Relaxed structures from a DFT study of interstitial H near the interface of amorphous Al2O3 on ZnO(11-20)

They can include metastable forms and reference structures, such as a clean host or a free molecule. Learned potentials proposed many of the starting structures, and made any amorphous part.

A periodic cell (Al50HO139Zn64, charge -1), relaxed in r2SCAN:
254
Lattice="11.2082 0 0 0 10.4233 0 0 0 24.4161" pbc="T T T"
Zn 7.492 2.729 0.262
O 3.928 7.18 0.525
O 9.683 1.747 0.608
Zn 3.811 5.182 0.626
O 7.55 10.076 0.576
Zn 9.545 10.219 0.595
O 7.524 4.65 0.693
Zn 1.856 2.64 0.798
O 1.854 4.637 0.762
O 9.458 7.299 0.85
Zn 1.977 7.94 0.756
Zn 7.626 7.954 0.804
O 1.982 9.843 0.795
Zn 3.729 0.097 0.94
O 3.774 2.104 0.86
Zn 9.287 5.267 0.957
O 6.728 2.117 2.182
Zn 4.825 7.84 2.248
Zn 1.025 0.007 2.348
Zn 6.733 0.159 2.291
Zn 10.346 2.55 2.266
O 4.725 4.679 2.289
Zn 6.63 5.244 2.26
O 4.879 9.83 2.329
O 10.379 9.796 2.344
O 1.038 1.993 2.399
Zn 4.885 2.716 2.399
O 10.403 4.548 2.377
O 1.125 7.211 2.422
O 6.68 7.24 2.351
Zn 10.481 7.842 2.429
Zn 1.031 5.261 2.474
O 3.917 2.003 3.949
O 9.479 1.996 3.937
Zn 7.62 2.656 3.855
O 7.588 4.628 3.909
O 3.92 7.239 3.894
O 7.618 9.828 3.883
Zn 3.914 0.02 3.956
Zn 9.484 0.019 3.967
Zn 2.038 2.607 3.984
O 2.029 4.585 3.999
Zn 9.463 5.2 4.012
Zn 3.877 5.264 3.964
O 9.492 7.18 3.992
Zn 7.632 7.843 3.957
Zn 2.059 7.875 4.005
O 2.039 9.843 3.964
Zn 6.728 0.011 5.541
O 6.728 1.991 5.506
O 4.835 4.6 5.548
Zn 4.862 7.83 5.535
O 4.862 9.804 5.541
Zn 1.096 0.011 5.584
O 1.106 1.986 5.595
Zn 4.862 2.622 5.57
Zn 10.441 2.597 5.555
O 10.444 4.574 5.591
Zn 1.099 5.209 5.631
Zn 6.707 5.222 5.556
O 1.113 7.186 5.58
O 6.721 7.2 5.576
Zn 10.452 7.811 5.592
O 10.442 9.793 5.564
Zn 7.676 2.576 7.141
O 7.668 4.553 7.132
O 3.938 7.179 7.142
O 7.675 9.771 7.128
O 9.542 1.944 7.181
O 3.937 1.969 7.17
Zn 2.066 2.595 7.213
O 2.062 4.568 7.212
Zn 3.923 5.203 7.198
O 9.532 7.154 7.191
Zn 2.071 7.811 7.185
Zn 7.674 7.795 7.198
O 2.059 9.788 7.163
Zn 3.925 10.413 7.166
Zn 9.54 10.388 7.229
Zn 9.537 5.175 7.251
O 4.899 9.758 8.731
O 6.77 1.921 8.766
O 1.162 1.966 8.838
Zn 10.485 2.541 8.811
Zn 4.91 2.575 8.782
O 10.488 4.514 8.835
O 4.88 4.551 8.787
Zn 6.755 5.162 8.769
O 1.151 7.129 8.767
O 6.756 7.138 8.816
Zn 4.896 7.784 8.763
Zn 10.499 7.759 8.803
O 10.483 9.74 8.829
Zn 1.125 10.413 8.798
Zn 6.769 10.363 8.785
Zn 1.145 5.153 8.874
O 7.733 4.475 10.303
Zn 2.146 7.787 10.331
O 7.725 9.681 10.338
O 2.114 9.759 10.321
Zn 3.951 10.401 10.343
O 9.594 1.831 10.419
O 4.007 1.958 10.394
Zn 7.733 2.501 10.381
Zn 3.953 5.125 10.439
O 4 7.105 10.36
O 9.56 7.053 10.361
Zn 7.715 7.711 10.443
Zn 2.127 2.562 10.471
O 2.069 4.553 10.485
Zn 9.611 5.066 10.54
Zn 9.6 10.258 10.547
O 4.966 9.712 11.872
O 6.825 1.811 12.046
Zn 10.638 2.349 11.999
O 4.994 4.474 12.042
Zn 6.873 5.07 11.984
O 1.188 7.376 11.967
Zn 10.468 7.6 12.026
Zn 4.932 7.725 12.006
O 1.284 1.692 12.062
Zn 4.9 2.46 12.103
O 10.614 4.33 12.111
Zn 1.246 10.088 12.106
Zn 6.847 10.206 12.062
O 6.794 7.051 12.174
O 10.523 9.604 12.185
Zn 1.256 5.173 12.284
O 8.055 4.092 13.122
O 9.244 6.455 13.133
O 2.627 3.987 13.228
O 8.103 9.227 13.162
O 2.703 9.286 13.196
O 3.724 1.493 13.354
O 9.343 1.484 13.414
Al 7.804 2.412 13.444
O 3.946 6.763 13.362
Al 4.054 4.982 13.536
Al 7.899 7.524 13.547
Al 2.301 7.578 13.504
Al 4.171 10.215 13.477
Al 2.16 2.321 13.562
Al 9.692 4.777 13.687
H 1.791 6.059 13.66
Al 9.627 9.902 13.88
O 0.647 2.801 14.382
O 5.574 9.918 14.422
O 11.12 0.21 14.628
O 0.021 5.384 14.56
O 6.805 1.962 14.819
O 9.957 8.271 14.796
Al 10.432 1.894 14.865
O 4.902 4.172 14.854
O 9.484 3.567 15.097
O 1.38 8.083 15.099
Al 11.184 7.014 15.181
O 7.536 7.293 15.306
Al 6.798 0.222 15.367
Al 1.222 4.242 15.452
O 8.559 10.317 15.514
O 2.687 5.477 15.746
Al 1.015 9.79 15.72
O 2.449 0.295 15.811
Al 6.159 3.194 15.938
O 2.455 2.978 16.006
Al 8.989 7.806 16.247
Al 3.775 4.113 16.27
O 6.85 4.842 16.251
O 4.963 7.686 16.33
Al 6.307 6.524 16.396
O 10.143 1.746 16.636
O 10.3 6.675 16.689
Al 9.872 3.486 16.834
Al 3.144 1.494 16.906
O 4.687 2.646 16.935
O 0.276 4.273 17.004
Al 3.397 6.706 16.966
O 6.323 0.053 17.053
Al 9.434 0.133 17.098
O 11.071 9.679 17.225
O 7.305 2.743 17.351
O 4.511 5.345 17.486
Al 4.997 9.112 17.614
O 8.668 8.766 17.676
O 1.687 6.771 17.76
O 3.962 0.08 17.934
Al 7.38 4.588 17.929
Al 0.123 5.889 18.024
O 7.155 6.556 18.009
Al 6.995 1.253 18.212
O 9.145 4.432 18.192
O 3.829 7.889 18.383
O 2.121 1.578 18.494
O 8.641 0.711 18.63
O 2.729 4.153 18.904
Al 7.554 8.062 18.867
Al 11.084 9.016 18.883
Al 4.457 4.481 19.05
Al 1.276 3.046 19.094
Al 2.33 7.638 19.149
O 6.11 9.075 19.143
Al 2.808 0.127 19.232
O 6.22 4.153 19.242
O 10.648 7.303 19.167
O 1.608 9.23 19.341
O 10.815 2.393 19.369
O 0.355 4.768 19.49
Al 9.928 3.949 19.78
O 6.255 1.464 19.909
Al 9.646 1.256 20.085
O 10.363 9.949 20.215
O 8.606 2.762 20.343
Al 5.693 10.245 20.429
Al 6.93 3.12 20.523
O 2.173 6.653 20.514
O 8.114 7.718 20.505
Al 2.255 4.803 20.666
Al 9.76 6.948 20.67
O 3.895 10.291 20.695
O 4.146 4.725 20.799
O 1.713 3.032 20.887
O 9.417 5.224 20.941
O 6.835 4.369 21.82
O 11 7.609 21.795
O 6.617 9.656 21.83
O 10.122 1.188 21.993
Al 10.855 9.945 21.974
O 1.357 0.166 22.056
Al 5.244 5.083 22.106
Al 7.074 7.788 22.112
Al 1.616 1.975 22.221
O 5.428 6.845 22.151
Al 1.579 7.09 22.158
O 1.792 5.269 22.376
Al 3.112 10.116 22.363
Al 8.594 4.939 22.535
O 2.902 8.275 22.568
O 3.269 1.587 22.746
O 8.443 6.795 22.804
O 8.746 3.296 23.14
Al 10.097 2.279 23.39
Al 4.557 7.93 23.413
O 0.652 2.79 23.519
O 4.598 4.184 23.517
O 10.148 9.225 23.452
O 6.099 1.586 23.629
O 10.27 5.319 23.616
Al 10.207 7.359 23.562
O 4.497 9.818 23.584
Al 6.34 10.175 23.596
Al 4.531 2.409 23.677
Al 0.814 5.073 23.785
O 6.368 8.26 23.808
O 0.852 6.984 23.934

A periodic cell (Al50HO139Zn64, charge +1), relaxed in r2SCAN:
254
Lattice="11.2082 0 0 0 10.4233 0 0 0 24.4161" pbc="T T T"
Zn 7.518 2.719 0.254
O 3.923 7.181 0.519
O 9.645 1.759 0.596
Zn 3.805 5.183 0.63
O 7.551 10.078 0.595
Zn 9.539 10.226 0.606
O 7.539 4.641 0.676
O 3.764 2.097 0.849
Zn 1.847 2.637 0.794
O 1.849 4.641 0.768
Zn 1.979 7.935 0.788
Zn 7.62 7.96 0.826
O 1.983 9.834 0.803
Zn 3.727 0.093 0.938
O 9.453 7.306 0.863
Zn 9.291 5.277 0.967
O 6.713 2.101 2.176
Zn 6.626 5.219 2.237
Zn 4.816 7.82 2.249
Zn 6.719 0.146 2.302
Zn 10.332 2.535 2.255
O 4.722 4.661 2.285
O 4.871 9.807 2.328
O 10.376 9.786 2.349
Zn 1.022 10.416 2.35
O 1.021 1.978 2.388
Zn 4.873 2.697 2.386
O 10.398 4.53 2.379
O 1.112 7.19 2.441
O 6.668 7.213 2.354
Zn 10.473 7.833 2.445
Zn 1.023 5.24 2.481
Zn 7.606 2.629 3.835
O 3.895 1.965 3.929
O 9.46 1.964 3.925
O 7.579 4.599 3.9
Zn 3.866 5.234 3.947
O 3.901 7.208 3.897
O 7.608 9.79 3.886
Zn 3.897 10.406 3.943
Zn 2.022 2.572 3.966
O 2.021 4.551 4.004
Zn 9.45 5.172 3.999
O 9.478 7.15 4.006
Zn 2.041 7.841 4.027
Zn 7.616 7.807 3.958
O 2.025 9.807 3.974
Zn 9.47 10.412 3.963
O 6.705 1.946 5.485
Zn 4.843 2.578 5.532
Zn 10.424 2.556 5.525
O 4.82 4.556 5.539
Zn 6.687 5.183 5.528
Zn 4.838 7.787 5.528
O 4.844 9.758 5.538
Zn 6.707 10.39 5.524
O 1.081 1.938 5.578
O 10.429 4.533 5.588
Zn 1.081 5.171 5.612
O 1.094 7.147 5.62
O 6.698 7.157 5.585
Zn 10.433 7.771 5.599
O 10.424 9.748 5.571
Zn 1.077 10.387 5.581
O 3.907 1.919 7.137
Zn 7.654 2.531 7.092
O 7.644 4.508 7.125
O 7.65 9.72 7.129
Zn 3.9 10.365 7.137
O 9.514 1.897 7.161
Zn 2.043 2.546 7.168
O 2.04 4.521 7.211
Zn 9.508 5.129 7.214
Zn 3.901 5.155 7.16
O 3.91 7.129 7.152
O 9.51 7.106 7.221
Zn 7.648 7.748 7.189
Zn 2.045 7.757 7.222
O 2.037 9.731 7.179
Zn 9.512 10.342 7.209
O 6.739 1.873 8.73
Zn 4.885 2.527 8.714
Zn 6.721 5.114 8.73
Zn 4.868 7.738 8.747
O 4.864 9.709 8.729
O 1.131 1.896 8.802
Zn 10.467 2.484 8.756
O 4.851 4.503 8.775
O 10.462 4.461 8.823
Zn 1.109 5.118 8.826
O 6.732 7.088 8.84
Zn 10.47 7.721 8.806
O 10.455 9.693 8.831
Zn 1.104 10.34 8.789
Zn 6.734 10.315 8.756
O 1.125 7.095 8.856
O 3.961 1.895 10.328
Zn 7.719 2.452 10.297
O 7.715 4.434 10.293
O 7.71 9.633 10.321
Zn 3.896 10.333 10.308
O 9.571 1.789 10.394
Zn 2.108 2.542 10.363
Zn 3.889 5.105 10.368
O 9.573 7.022 10.435
O 3.952 7.08 10.367
Zn 2.087 7.703 10.439
Zn 7.713 7.674 10.419
O 2.048 9.667 10.367
O 2.012 4.522 10.469
Zn 9.585 5.039 10.466
Zn 9.58 10.21 10.522
Zn 10.594 2.331 11.939
Zn 6.798 5.052 11.895
O 4.941 9.684 11.859
O 6.771 1.744 11.962
O 1.265 1.757 12.013
Zn 4.885 2.456 11.963
O 4.939 4.465 11.985
Zn 4.896 7.698 11.976
Zn 6.834 10.133 12.022
Zn 10.476 7.572 12.079
Zn 1.2 10.187 12.084
O 10.528 4.313 12.157
Zn 1.192 5.076 12.249
O 6.753 7.009 12.214
O 10.534 9.562 12.185
O 1.21 7.127 12.251
O 7.876 4.045 13.147
O 8.118 9.177 13.132
O 2.57 4.088 13.243
O 9.257 6.424 13.244
O 2.681 9.414 13.175
O 3.738 1.571 13.293
O 3.759 6.74 13.287
O 9.295 1.548 13.392
Al 7.688 2.337 13.353
Al 4.192 10.295 13.431
Al 2.171 2.371 13.481
Al 4.073 4.977 13.49
Al 9.453 4.713 13.568
Al 7.869 7.494 13.556
Al 2.321 7.76 13.555
Al 9.619 9.848 13.889
O 0.66 2.711 14.363
O 5.566 9.957 14.404
O 11.088 0.22 14.587
O 0.748 5.595 14.628
Al 10.388 1.881 14.811
O 6.813 1.966 14.815
O 4.934 4.195 14.809
O 10.024 8.268 14.804
O 9.69 3.789 15.074
O 1.454 8.19 15.115
Al 0.072 7.082 15.246
H 2.22 5.912 15.282
O 7.574 7.316 15.318
Al 6.791 0.235 15.376
Al 0.969 4.036 15.496
O 8.548 10.284 15.477
O 3.13 5.868 15.649
O 2.388 0.536 15.743
Al 1.025 9.918 15.721
Al 6.188 3.227 15.918
O 2.446 3.252 16.07
Al 9.036 7.804 16.249
Al 3.859 4.246 16.272
O 6.834 4.893 16.274
Al 6.378 6.596 16.444
O 5.085 7.807 16.442
O 10.029 1.787 16.545
O 10.343 6.649 16.666
Al 3.152 1.613 16.92
O 4.693 2.719 16.89
Al 9.762 3.507 16.874
O 6.351 0.135 17.069
Al 9.407 0.139 17.084
O 0.199 4.25 17.058
Al 3.581 6.874 17.106
O 11.082 9.744 17.197
O 7.362 2.796 17.314
O 4.54 5.405 17.557
O 1.774 6.771 17.735
O 8.707 8.786 17.662
Al 5.066 9.229 17.675
O 3.942 0.144 17.867
Al 7.36 4.648 17.973
O 7.2 6.595 18.045
Al 0.17 5.91 18.055
Al 7.035 1.325 18.238
O 9.115 4.489 18.223
O 2.132 1.637 18.483
O 3.862 8.007 18.481
O 8.666 0.744 18.617
O 2.74 4.184 18.936
Al 7.598 8.114 18.895
Al 11.094 9.069 18.87
Al 1.278 3.085 19.127
Al 4.46 4.505 19.111
O 10.693 7.338 19.143
Al 2.828 0.171 19.216
Al 2.325 7.678 19.175
O 6.169 9.152 19.158
O 10.812 2.426 19.338
O 6.217 4.149 19.256
O 1.616 9.279 19.295
O 0.362 4.797 19.499
Al 9.931 3.983 19.795
O 6.278 1.505 19.918
Al 9.669 1.282 20.1
O 10.368 9.972 20.2
O 8.616 2.786 20.332
O 2.163 6.672 20.517
O 8.157 7.761 20.514
Al 5.728 10.292 20.471
Al 6.949 3.15 20.568
Al 2.273 4.825 20.709
Al 9.795 6.982 20.672
O 3.919 10.325 20.668
O 4.155 4.752 20.841
O 1.702 3.057 20.905
O 9.439 5.263 20.948
O 6.854 4.412 21.831
O 11.023 7.672 21.787
O 6.646 9.679 21.85
O 1.371 0.17 22.034
O 10.138 1.195 21.976
Al 10.866 9.938 21.972
Al 5.264 5.11 22.144
Al 7.092 7.812 22.137
Al 1.62 1.976 22.229
O 5.446 6.871 22.151
Al 1.589 7.123 22.175
O 1.8 5.301 22.396
Al 3.128 10.134 22.351
Al 8.624 4.97 22.556
O 2.92 8.296 22.551
O 3.283 1.598 22.726
O 8.464 6.826 22.812
O 8.766 3.309 23.105
Al 10.102 2.281 23.383
Al 4.563 7.947 23.418
O 0.655 2.77 23.528
O 4.611 4.191 23.532
O 10.146 9.247 23.458
O 6.111 1.598 23.621
O 10.276 5.34 23.622
Al 10.204 7.391 23.58
O 4.506 9.835 23.579
Al 6.349 10.188 23.616
Al 4.538 2.414 23.678
Al 0.817 5.112 23.803
O 6.371 8.272 23.822
O 0.85 7.015 23.939

A periodic cell (Al50HO139Zn64, net moment 1 μB), relaxed in r2SCAN:
254
Lattice="11.2082 0 0 0 10.4233 0 0 0 24.4161" pbc="T T T"
Zn 7.547 2.739 0.266
O 3.944 7.197 0.509
O 9.678 1.778 0.565
O 7.564 4.671 0.647
Zn 3.843 5.202 0.619
O 7.579 10.087 0.598
Zn 9.569 10.241 0.591
O 1.879 4.667 0.698
O 2.008 9.865 0.734
Zn 1.88 2.677 0.784
O 9.488 7.322 0.826
Zn 1.996 7.952 0.751
Zn 7.649 7.971 0.832
O 3.8 2.13 0.857
Zn 9.324 5.295 0.944
Zn 3.747 0.124 0.98
O 6.746 2.114 2.163
Zn 6.659 5.226 2.235
Zn 6.746 0.158 2.319
Zn 10.358 2.539 2.251
O 10.425 4.537 2.345
O 4.749 4.673 2.268
O 6.692 7.221 2.343
Zn 4.837 7.826 2.262
O 4.895 9.817 2.339
O 10.403 9.796 2.325
Zn 1.054 10.418 2.32
O 1.05 1.984 2.353
Zn 4.904 2.71 2.416
Zn 1.051 5.252 2.44
O 1.14 7.205 2.395
Zn 10.494 7.84 2.434
O 3.915 1.962 3.935
O 9.484 1.959 3.908
Zn 7.627 2.624 3.853
O 7.597 4.596 3.89
Zn 3.884 5.228 3.949
O 3.917 7.204 3.891
O 2.04 9.805 3.946
O 7.63 9.787 3.886
Zn 2.036 2.567 3.964
O 2.033 4.548 3.964
Zn 9.473 5.163 3.987
O 9.498 7.144 3.975
Zn 2.054 7.833 4.012
Zn 7.632 7.801 3.966
Zn 3.917 10.402 3.975
Zn 9.497 10.406 3.96
O 6.716 1.933 5.486
Zn 10.435 2.537 5.537
O 4.825 4.541 5.539
Zn 6.698 5.163 5.534
Zn 4.843 7.768 5.546
Zn 6.721 10.376 5.535
O 1.099 1.921 5.569
Zn 4.849 2.561 5.567
O 10.438 4.515 5.571
Zn 1.095 5.149 5.596
O 1.106 7.129 5.591
O 6.705 7.141 5.573
Zn 10.441 7.752 5.591
O 4.853 9.744 5.566
O 10.44 9.732 5.562
Zn 1.098 10.367 5.579
Zn 7.655 2.506 7.118
O 7.642 4.484 7.131
O 7.655 9.698 7.138
O 3.915 1.893 7.169
O 9.521 1.871 7.164
Zn 2.044 2.517 7.184
O 2.037 4.494 7.2
Zn 3.901 5.127 7.174
Zn 9.513 5.1 7.208
O 3.91 7.106 7.163
O 9.509 7.081 7.197
Zn 2.04 7.727 7.214
Zn 7.646 7.721 7.194
O 2.042 9.706 7.185
Zn 3.909 10.338 7.183
Zn 9.524 10.315 7.21
Zn 6.704 5.085 8.737
O 6.738 1.847 8.757
O 1.134 1.865 8.823
Zn 4.876 2.492 8.769
Zn 10.462 2.453 8.777
O 10.45 4.431 8.822
O 4.833 4.472 8.798
Zn 1.104 5.075 8.827
O 1.119 7.057 8.845
O 6.712 7.062 8.83
Zn 4.85 7.712 8.771
Zn 10.459 7.684 8.795
O 4.85 9.688 8.802
O 10.458 9.661 8.839
Zn 1.112 10.307 8.805
Zn 6.727 10.29 8.758
Zn 7.706 2.452 10.332
O 7.655 4.427 10.327
O 7.693 9.587 10.333
O 9.555 1.755 10.415
O 3.97 1.861 10.406
Zn 2.104 2.492 10.398
Zn 3.904 5.078 10.406
O 9.538 6.991 10.406
O 3.943 7.063 10.409
Zn 7.673 7.617 10.427
Zn 2.069 7.674 10.425
O 2.034 9.642 10.412
Zn 3.893 10.3 10.398
O 2.025 4.478 10.472
Zn 9.537 4.999 10.463
Zn 9.565 10.185 10.513
O 6.779 1.758 12.018
Zn 10.579 2.3 11.969
Zn 6.806 5.016 11.998
Zn 10.42 7.541 12.05
Zn 4.862 7.67 12.025
O 4.922 9.684 12.02
Zn 6.82 10.163 11.968
O 1.261 1.715 12.062
Zn 4.874 2.422 12.054
O 10.491 4.269 12.088
O 4.901 4.443 12.066
Zn 1.138 10.152 12.11
Zn 1.122 5.033 12.179
O 6.712 7.006 12.247
O 1.16 7.092 12.213
O 10.454 9.527 12.227
O 7.972 4.044 13.177
O 9.193 6.442 13.222
O 2.598 9.364 13.246
O 2.462 4.092 13.322
O 3.685 6.709 13.336
O 7.96 9.252 13.266
O 3.701 1.532 13.407
O 9.289 1.459 13.443
Al 7.726 2.349 13.418
Al 3.988 4.958 13.547
Al 2.227 7.69 13.54
Al 2.125 2.349 13.559
Al 7.828 7.51 13.587
Al 4.098 10.242 13.566
Al 9.632 4.745 13.656
Al 9.554 9.896 13.917
O 0.6 2.772 14.364
O 0.171 5.452 14.361
O 11.092 0.187 14.639
O 5.333 9.748 14.72
O 6.695 1.865 14.783
O 4.884 4.162 14.841
O 9.871 8.284 14.835
Al 10.396 1.881 14.865
O 9.537 3.628 15.104
Al 11.077 6.999 15.119
O 1.326 8.025 15.089
Al 1.235 4.245 15.332
O 7.453 7.279 15.341
H 4.979 8.158 15.264
Al 6.746 0.149 15.384
O 2.661 5.456 15.647
O 8.514 10.346 15.553
O 4.824 7.328 15.794
Al 0.984 9.781 15.751
O 2.461 0.21 15.93
O 2.46 2.949 15.915
Al 6.127 3.138 15.922
Al 3.752 4.112 16.248
O 6.882 4.76 16.227
Al 8.916 7.756 16.288
Al 6.24 6.376 16.382
O 10.14 1.756 16.636
O 10.265 6.621 16.643
Al 9.961 3.513 16.822
Al 3.327 6.706 16.777
Al 3.083 1.532 16.942
O 0.338 4.332 16.926
O 4.657 2.705 16.968
O 6.316 0.064 17.11
Al 9.429 0.128 17.119
O 11.061 9.666 17.23
O 7.292 2.683 17.317
O 4.537 5.433 17.399
O 1.742 6.825 17.706
O 8.619 8.772 17.673
Al 5.018 9.432 17.831
Al 7.42 4.481 17.889
Al 0.168 5.936 17.99
O 7.068 6.601 17.964
O 3.905 8.035 18.008
O 3.985 0.33 18.118
O 9.171 4.428 18.151
Al 7.037 1.269 18.284
O 2.024 1.637 18.477
O 8.668 0.711 18.657
O 2.772 4.203 18.818
Al 7.511 8.073 18.869
Al 11.163 9.037 18.896
Al 4.505 4.504 18.976
Al 2.49 7.722 19.034
Al 1.281 3.13 19.091
O 10.678 7.331 19.121
O 6.252 4.152 19.197
O 6.093 9.144 19.249
O 1.708 9.271 19.287
Al 2.764 0.289 19.361
O 10.835 2.454 19.382
O 0.388 4.813 19.431
Al 9.942 3.996 19.767
O 6.286 1.512 19.956
Al 9.683 1.294 20.1
O 10.439 9.993 20.186
O 8.617 2.807 20.296
O 2.314 6.745 20.419
Al 6.957 3.178 20.548
O 8.121 7.747 20.476
Al 2.344 4.877 20.616
Al 5.717 10.334 20.554
O 4.209 4.778 20.726
Al 9.78 7.005 20.651
O 1.805 3.094 20.847
O 3.914 10.363 20.755
O 9.457 5.275 20.91
O 11.056 7.692 21.729
O 6.867 4.452 21.792
O 6.684 9.702 21.878
O 1.393 0.235 21.991
O 10.125 1.205 21.963
Al 10.894 9.972 21.958
Al 5.268 5.138 22.082
O 5.447 6.9 22.125
Al 1.627 7.164 22.09
Al 7.104 7.828 22.128
Al 1.661 2.047 22.2
O 1.804 5.348 22.281
Al 3.126 10.168 22.427
Al 8.649 4.993 22.531
O 2.935 8.33 22.549
O 3.288 1.633 22.762
O 8.507 6.857 22.76
O 8.772 3.331 23.075
Al 10.113 2.313 23.355
Al 4.586 7.966 23.422
O 10.196 9.262 23.437
O 0.662 2.845 23.462
O 4.61 4.219 23.471
O 6.133 1.616 23.615
O 10.301 5.362 23.575
Al 10.249 7.405 23.551
O 4.534 9.851 23.604
Al 6.375 10.202 23.64
Al 4.568 2.446 23.688
Al 0.85 5.123 23.721
O 6.397 8.27 23.818
O 0.889 7.027 23.875
